{"compound": "AlSb", "space_group": "F-43m", "system": "interstitial Fe", "method": "r2SCAN+rVV10", "d_NN(Fe–Al) at q = +1 [Å]": 2.67, "d_NN(Fe–Al) at q = -1 [Å]": 2.55}
{"compound": "amorphous Si2N2O with 1.7 NH2, 3.4 OH and 3.4 NH per nm²", "system": "C atom (in C5HF6O2, which has no bond to the surface; bonded to 3 F and C; one of 2 alike) of reacted hexafluoroacetylacetone (enol) (split into C5HF6O2 (with no bond to the surface) and H (on N)), surface concentration Γ = 0.85 nm⁻²", "method": "r2SCAN ΔSCF on r2SCAN+rVV10 geometries", "remark": "not checked against measurements; one small patch, and a learned potential made the glass; the surface is metastable, as it has a lower form; other products may be lower", "C 1s binding energy shift relative to gas-phase Hhfac (C bonded to 3 F and C, at 1.34, 1.34, 1.34 and 1.52 Å from its heavy neighbors) [eV]": -2.58, "initial-state part of the C 1s shift (relative to C bonded to 3 F and C in gaseous Hhfac, 1.34, 1.34, 1.34 and 1.52 Å from its heavy neighbours) [eV]": -1.60, "final-state (screening) part of the C 1s shift (relative to C bonded to 3 F and C in gaseous Hhfac, 1.34, 1.34, 1.34 and 1.52 Å from its heavy neighbours) [eV]": -0.98}
{"compound": "Ba-alloyed SrTiO3 perovskite with 3 Ba on the Sr sublattice per 4 formula units", "system": "lowest arrangement found, (110) film at -2% biaxial strain, space group Pmm2", "method": "r2SCAN+rVV10", "remark": "not checked against measurements; for one orientation of the dopants", "maximum displacement d_max of O from its ideal site [Å]": 0.04}
{"compound": "monoclinic Ga2O3", "system": "(C(O) + C(O)) complex, charge +2, at a 3-fold site of O, C1 symmetry, atom: one of the defect's two C, with 1 C and 3 Ga as neighbours", "method": "r2SCAN", "on-site IFC along the stiffest principal axis (rest of the lattice fixed) [eV/Å²]": 81.7, "on-site IFC (intermediate axis, other atoms fixed) [eV/Å²]": 11.5, "lowest eigenvalue of the single-atom Hessian (all other atoms frozen) [eV/Å²]": 5.31}
{"compound": "otherwise bare GaN(10-10) with its in-plane lattice constants changed by +3.0%", "system": "reaction NH3(g) + CH3* → NH2* + CH4(g) (exchange with a surface group; the molecule's H atom bonds to the surface group's C atom, and the rest of the molecule stays on the surface) at a surface Ga atom, next to an H-covered N atom, in-plane cell area 1.40 nm²", "method": "ωB97M-V//r2SCAN+rVV10", "remark": "not checked against measurements", "precursor-state adsorption energy before reaction (negative = bound) [eV]": -1.57, "E(separated products) − E(separated reactants) [eV]": 0.14, "reaction energy excluding product desorption (separated reactants to adsorbed products) [eV]": -0.23, "E_des of the gaseous product [eV]": 0.37}
{"compound": "amorphous InGaZnO4 (a-InGaZnO4)", "system": "O atom (bonded to 1 In, 1 Ga and 1 Zn; 2.67 Å from the defect) at an O vacancy holding one H (charge -1; as H on metal; the missing O was bonded to 1 In, 1 Ga and 2 Zn; nearest metals Zn at 1.9 Å, Zn at 2.1 Å, In at 2.7 Å, Ga at 2.7 Å and Zn at 3.1 Å)", "method": "LAK on r2SCAN geometries", "remark": "such values missed their lab check; a learned potential made the glass; metals trap two of the electrons, and in HSE06 such forms are almost never as stable as charge +1", "oxygen-17 quadrupolar coupling C_Q [MHz]": 4.64}
{"compound": "the gas-phase ion-pair formation e⁻ + Ir(MeCp)(C4H6) → Ir(MeCp)⁻ + 1,3-C4H6⁺ + e⁻", "system": "ligand: butadiene", "method": "ωB97M-V//ωB97X-D3(BJ)", "remark": "not checked against measurements", "thermochemical reaction threshold ΔE(0 K) [eV]": 12.40}
{"compound": "Hf(MeCp)2Me(OMe) adsorbed on Si(100)-(2×1), with one Cl on each dimer atom", "system": "molecular adsorbate, areal density 0.42 nm⁻²", "method": "r2SCAN+rVV10", "remark": "at best metastable, as a reacted form is lower in r2SCAN+rVV10", "surface deformation energy [eV]": 0.01, "deformation energy of the adsorbate [eV]": 0.01, "E_int between the deformed adsorbate and surface [eV]": -0.62, "nonlocal vdW term of the adsorption energy [eV]": -0.45}
{"compound": "alpha-Al2O3", "space_group": "R-3c", "system": "vacancy of Al, net spin 1 μB at charge -2 and 0 μB at charge -3", "method": "HSE06", "trap level E_t − E_v (2-/3-) [eV]": 1.88, "trap depth E_c − E_t (2-/3-) [eV]": 6.23}
{"compound": "dehydrated a-SiO2 (1.4 free OH nm⁻², strained and exposed Si)", "system": "reaction RuO4 → RuO4* (with its Ru=O added across a bond of the surface's Si, which opens), surface cell area 1.45 nm², p = 10 Pa", "method": "transition-state theory on rev-vdW-DF2//r2SCAN+rVV10", "remark": "this method missed its lab check on sticking probabilities; no saddle was found; one patch of a glass that a learned potential made; the product can fall back, so it assumes a further step that takes 1 s; the slab has a lower form", "log10 of the net rate per site in s⁻¹ at 150 °C, ignoring competing reactions": -5.3, "log10 of the net rate per site in s⁻¹ at 250 °C, ignoring competing reactions": -6.8, "log10 of the net rate per site in s⁻¹ at 350 °C, ignoring competing reactions": -7.8, "log10 of the net rate per site in s⁻¹ at 450 °C, ignoring competing reactions": -8.5}
{"compound": "Si DB backed by three Si atoms near the Si(001)/Si2N2O interface", "system": "1.0 Å into the Si from interface 2, total charge 0, reaction: Si-H + H2O → Si-OH + H2", "method": "HISS", "remark": "one path at one site in one model; not checked against measurements", "barrier for the forward reaction [eV]": 1.46, "E_TS − E_FS [eV]": 1.39, "reaction energy [eV]": 0.07}
{"compound": "gas-phase reaction [BaMe2]2 → 2 BaMe2", "method": "ωB97M-V//PBE0-D3(BJ)", "remark": "not checked against measurements", "dissociation enthalpy ΔH at 298 K [kJ mol⁻¹]": 208.5, "Gibbs energy change on reaction at 298 K and 1 bar [kJ mol⁻¹]": 143, "Gibbs energy change on reaction at 500 K and 1 bar [kJ mol⁻¹]": 101, "Gibbs energy change on reaction at 700 K and 1 bar [kJ mol⁻¹]": 60}
{"compound": "amorphous In-Ga-Zn-O (In:Ga:Zn = 1:3:6)", "system": "O atom (bonded to 1 Ga and 3 Zn; 3.58 Å from the defect) at an O vacancy (charge +2; the missing O was bonded to 1 In and 2 Zn; nearest metals In at 2.3 Å, Zn at 2.6 Å, Zn at 2.9 Å, Zn at 2.9 Å and Zn at 3.1 Å)", "method": "LAK on r2SCAN geometries", "remark": "such values missed their lab check; a learned potential made the glass", "oxygen-17 quadrupolar coupling C_Q [MHz]": -2.23}
{"compound": "gas-phase DEA reaction SF5Cl + e⁻ → SF4Cl + F⁻", "method": "ωB97M-V//ωB97X-D3(BJ)", "remark": "not checked against measurements", "thermochemical reaction threshold ΔE(0 K) [eV]": 0.59}
{"compound": "MoOCl3 adsorbate on Mo(321)", "method": "rev-vdW-DF2", "remark": "this method missed its lab check on binding energies; some starts fell apart, so it may be short-lived", "G_ads (harmonic), 10 Pa, 200 °C [eV]": -4.92, "G_ads (harmonic), 10 Pa, 300 °C [eV]": -4.61, "G_ads (harmonic), 10 Pa, 400 °C [eV]": -4.30}
{"compound": "the gas-phase reaction GaH2(NH2) → GaH(NH2) + H", "method": "ωB97M-V//PBE0-D3(BJ)", "remark": "not checked against measurements", "bond-breaking enthalpy at 298 K [kJ mol⁻¹]": 343.4, "Gibbs energy change on reaction at 298 K and 1 bar [kJ mol⁻¹]": 306, "Gibbs energy change on reaction at 500 K and 1 bar [kJ mol⁻¹]": 280, "Gibbs energy change on reaction at 700 K and 1 bar [kJ mol⁻¹]": 254}